{"compound": "RhSi", "space_group": "Pnma", "system": "Na on Si's site, rich limits set by the pure elements or spontaneous vacancies, ignoring other compounds", "method": "DFT-r2SCAN", "remark": "not checked against measurements", "heat of solution of bulk sodium at the Rh-rich limit [eV]": 1.57, "heat of solution of bulk sodium at the Si-rich limit [eV]": 3.27}
{"compound": "bare Si0.5Ge0.5(100), with buckled dimers (p(2×2))", "system": "etch step (*Ge)(*GeCl)(*Si)SiCl → the surface without it + SiCl2(g) (SiCl2 leaving, with its neighbour's Cl; once the site has reacted with 1 Cl2), 1.22 nm² cell", "method": "rev-vdW-DF2//r²SCAN+rVV10", "remark": "r2SCAN+rVV10 missed its lab check on barriers; for the first to leave a perfect terrace; one random arrangement of the alloy; the products lie above the transition state; the saddle covers only part of the step", "energy barrier [eV]": 1.36, "overall activation energy (maximum energy rise from any state to any later state, desorption included) [eV]": 3.68}
{"compound": "gaseous Pt(CO)3(NMe3)⁺", "system": "doublet, cation of: tricarbonyl(trimethylamine)platinum", "method": "ωB97X-D3(BJ)", "zero-point vibrational energy [eV]": 4.021}
{"compound": "wurtzite ZnO doped with 8.33% Cd on the cation sites", "system": "(0001) layer biaxially strained by +1%, one Zn44Cd4O48 quasirandom cell, no configurational averaging", "method": "r²SCAN+rVV10", "remark": "this method missed its lab check", "in-plane optical dielectric constant (perpendicular to c)": 4.61, "ε∞ (E ∥ c)": 4.60}
{"compound": "AlN(10-10) with one OH on each surface Al atom and one H on each surface N atom", "system": "Cl atom (bonded to Al; accepting an H bond from O; one of 3 alike) of intact adsorbed AlCl3, surface concentration Γ = 1.08 nm⁻²", "method": "r²SCAN ΔSCF on r²SCAN+rVV10 geometries", "remark": "not checked against measurements; the surface is metastable, as it has a lower form; a bond of the surface opens", "Cl 2p3/2 BE shift (reference: Cl attached to Al in AlCl3 vapor) [eV]": -2.84, "initial-state component of the Cl 2p3/2 binding energy shift with respect to Cl bound to Al in gaseous AlCl3 [eV]": -1.77, "core-hole screening part of the Cl 2p3/2 CLS relative to Cl bonded to Al in an isolated AlCl3 molecule [eV]": -1.07}
{"compound": "rhombohedral LaAlO3", "space_group": "R-3c", "system": "Fe on Al's site, in its lowest form at each charge", "method": "DFT-r2SCAN", "remark": "rough, as the host's stress is far from linear; the supercell may bias an open shell's anisotropy; not checked against measurements", "linear strain dependence of the formation energy under in-plane biaxial tension on (001), defect charge -1, Fermi level pinned at the valence band edge [meV/%]": -252, "strain derivative of the defect formation energy under uniaxial tension along [100], charge state -1, Fermi level at the VBM [meV/%]": -57}
{"compound": "α-cristobalite SiO2(101) with 4.9 single silanols per nm²", "system": "C atom (in C5CrO5; bonded to O and Cr; C-O 1.15 Å, C-Cr 1.83 Å) of the adsorbed product of the step Cr(CO)6 → Cr(CO)5* + CO, coverage 0.61 per nm²", "method": "r²SCAN ΔSCF on r²SCAN+rVV10 geometries", "remark": "its lab check passed, but had no case like this; the product may have lower forms; less sure, as electrons probably drifted into a level that the hole pulls down", "C 1s BE (vs. E_vac of the adsorbate-free surface, one-point calibration to experiment) [eV]": 291.97}
{"compound": "amorphous In-Ga oxide (In:Ga = 2:1)", "system": "O atom (bonded to 4 In at 2.07 to 2.28 Å), defect-free, quenched sample 8", "method": "HSE06 on r²SCAN geometries", "remark": "such values missed their lab check; a learned potential made the glass", "¹⁷O quadrupolar coupling constant C_Q [MHz]": 1.62}
{"compound": "a-GaZnO (Ga:Zn = 1:2)", "system": "O atom (bonded to 1 Ga and 3 Zn at 1.84 to 2.14 Å), pristine, quenched model 6", "method": "DFT-r2SCAN", "remark": "such values missed their lab check; a learned potential made the glass", "¹⁷O quadrupolar coupling constant C_Q [MHz]": 2.45, "η_Q": 0.71}
{"compound": "the reaction Ti(NH3)CpCl* → Ti(HCl)(NH2)(Cp)* on N/Ti-terminated TiN(100)", "method": "optB88-vdW//rev-vdW-DF2", "remark": "this method puts whole depositions too far uphill", "ΔE of reaction with adsorbates at infinite separation [eV]": 2.99}
{"compound": "reaction Rh(acac)(cod)* → Rh(CH3C(O)CHC(CH2)O)(cod)* + H* on Rh(211) precovered with 7.3 CO per nm²", "system": "1.78 nm² cell, acac: acetylacetonate, cod: 1,5-cyclooctadiene", "method": "harmonic transition-state theory on rev-vdW-DF2", "remark": "this method missed its lab check on clean surfaces' barriers; the barrier may be too high, as the path starts above the reactants' lowest state; may be too fast, as any rise to the separated fragments isn't counted", "log10 of the rate constant of the forward reaction in s⁻¹ at 200 °C": 5.4, "log10 of the rate constant of the forward reaction in s⁻¹ at 300 °C": 6.5, "log10 of the rate constant of the forward reaction in s⁻¹ at 400 °C": 7.4, "log10 of the reactive uptake coefficient at 300 °C, excluding site blocking by the layer": 0.0}
{"compound": "3C-silicon carbide", "system": "substitutional Fe impurity at the Si site (Fe_Si), 3C polytype, charge +1, spin 1/2, about D2d symmetry, nucleus: C with 4 Si at 1.88 to 1.89 Å, 3.62 Å from the atom with the most spin, mean of 4 alike", "method": "PBEsol on HSE06 geometries", "remark": "the ground state is unsure; may be spin-contaminated; not a gapped ground state in this method", "A_iso(¹³C) [MHz]": 1.12, "dipolar ¹³C hyperfine coupling constant T (A∥ = a_iso + 2T) [MHz]": 0.86, "N↑ − N↓ in the atom's Voronoi cell [electrons]": 0.004}